Simulation summary

At the PBE+D3(BJ) level, VPtS2Se2 (space group P2/m) shows a lattice constant a of 5.268 angstrom, a cell length b of 3.462 angstrom, a lattice parameter c of 6.196 angstrom, a D_calc of 6.881 g cm⁻³, a mean nearest-neighbour (NN) spacing of 2.431 angstrom and a ∠(a, c) of the conventional cell of 91.72 °.